low-density amorphous InGaZnO4 (4.75 g/cm³), Zn atom (bonded to 4 O at 1.90 to 2.03 Å), defect-free, melt-quenched sample 2; LAK on r²SCAN geometries (remark: such values missed their lab check; a learned potential made the glass); quadrupole coupling C_Q of ⁶⁷Zn 20.0 MHz